PbSnS<sub>2</sub>, isolated sheet, biaxial strain ε<sub>∥</sub> = -0.75% / DFT (PBEsol) / directionally averaged hole effective mass (harmonic mean) 0.319 mₑ
Mo<sub>2</sub>Ni<sub>3</sub>Ag<sub>3</sub> [Pm], [010]–[100] shear strain: +3% / DFT (PBEsol) / electronic density of states near the Fermi level (within about 0.2 eV) 0.843 states/eV per atom / strain energy 2.158 meV/atom / τ 1.649 GPa